* a-Si3N4 surface bearing 4.3 NH2 groups and 4.3 NH groups per nm², tetrakis(tert-butoxo)hafnium adsorbed on a full inhibitor layer of acetic acid (bound by AcOH + NH2* → C2H3O2* + NH3; 4.3 per nm²), 1.16 nm² cell: r2SCAN+rVV10 (remark: crowded by its periodic images; one patch of a glass that a learned potential made; the slab has a lower form) shortest distance from the molecule's Hf to an inhibitor's H 3.04 Å, height of the precursor's Hf above the undisturbed layer's top heavy atom 2.3 Å, net Bader charge of the adsorbed molecule 0.02 e
* Mo (110), bare, tetrakis(dimethylamido)hafnium adsorbed on a full inhibitor layer of ethanol (bound by EtOH → C2H5O* + ½ H2; 5.9 per nm²), 1.54 nm² cell: r2SCAN+rVV10 shortest distance from the molecule's Hf to an inhibitor's H 3.30 Å, height of the precursor's Hf above the undisturbed layer's top heavy atom 3.4 Å, net Bader charge of the adsorbed molecule 0.01 e
* Cu2O(100) with 5.6 bridging OH per nm² (a model of copper's native oxide), HfCl4 adsorbed on a full inhibitor layer of ethanol (bound by EtOH + OH* → C2H5O* + H2O; 5.6 per nm²), 1.43 nm² cell: r2SCAN+rVV10 shortest distance from the molecule's Hf to an inhibitor's H 2.79 Å, height of the precursor's Hf above the undisturbed layer's top heavy atom 3.4 Å, net Bader charge of the adsorbed molecule 0.00 e
* NiSi(010) (bare, space group Pnma, shortest axis b), HfCl4 adsorbed on a full inhibitor layer of butanethiol (bound by BuSH → C4H9S* + H*; 4.4 per nm²), 1.13 nm² cell: r2SCAN+rVV10 (remark: the slab has a lower form) shortest distance from the molecule's Hf to an inhibitor's H 3.28 Å, height of the precursor's Hf above the undisturbed layer's top heavy atom 0.7 Å, net Bader charge of the adsorbed molecule 0.01 e
* Ru (0001), bare, tetrakis(dimethylamido)hafnium adsorbed on a full inhibitor layer of 1-hexyne (bound by BuCCH → C6H9* + ½ H2; 6.3 per nm²), less one molecule per cell,, 1.57 nm² cell: r2SCAN+rVV10 shortest distance from the molecule's Hf to an inhibitor's H 2.92 Å, height of the precursor's Hf above the undisturbed layer's top heavy atom 3.7 Å, net Bader charge of the adsorbed molecule 0.02 e
* Cu (111), bare, HfCl4 adsorbed on a full inhibitor layer of butanethiol (bound by BuSH → C4H9S* + ½ H2; 6.1 per nm²), 1.48 nm² cell: r2SCAN+rVV10 shortest distance from the molecule's Hf to an inhibitor's H 2.91 Å, height of the precursor's Hf above the undisturbed layer's top heavy atom 3.7 Å, net Bader charge of the adsorbed molecule -0.02 e
* amorphous HfO2 with 6.7 OH per nm², tetrakis(ethylmethylamido)hafnium adsorbed on a full inhibitor layer of bis(dimethylamino)dimethylsilane (bound by SiMe2(NMe2)2 + H* → SiC4H12N* + C2H7N; 1.7 per nm²), 1.19 nm² cell: r2SCAN+rVV10 (remark: one patch of a glass that a learned potential made) shortest distance from the molecule's Hf to an inhibitor's H 3.19 Å, height of the precursor's Hf above the undisturbed layer's top heavy atom 0.7 Å, net Bader charge of the adsorbed molecule 0.01 e